crystal, symmetry, case, functional, remark, E_surf with the bulk solid and H2 molecules as reference states [J m⁻²]
(110) GeSiSn2 surface, C2/m, H-terminated 18.3 Å slab, RPBE+D3, doubtful: it includes the strain energy of another functional's geometry, 0.599